[WC] orthorhombic Zn5S3SeTe in No. 44 (remark: doubtful): directional harmonic mean hole mass ⟨1/mh*⟩⁻¹ = 0.478 m_e
[r2SCAN+D3(BJ)] ZnSn3O4 in P4mm: directional harmonic mean hole mass ⟨1/mh*⟩⁻¹ = 0.844 m_e
[DFT-PBE] SnCSi2O8 in Cmmm (remark: doubtful): directional harmonic mean hole mass ⟨1/mh*⟩⁻¹ = 1.905 m_e
[DFT (LDA)] K2Sn2Se5 in C2/c: directional harmonic mean hole mass ⟨1/mh*⟩⁻¹ = 0.800 m_e